formula & system & theory & remark & ¹⁷O quadrupolar coupling constant C_Q [MHz] \\
\hline
a-InGaZnO$_4$ model prepared by cooling at 270 K/ps & O atom (bonded to 1 Ga and 2 Zn; 2.73 Å from the defect) at interstitial H (charge +1; as a hydroxyl; nearest metals Ga at 2.5 Å, Zn at 2.5 Å, Ga at 2.7 Å, Ga at 3.4 Å and In at 3.4 Å) & LAK on r2SCAN geometries & such values missed their lab check; a learned potential made the glass & 3.43 \\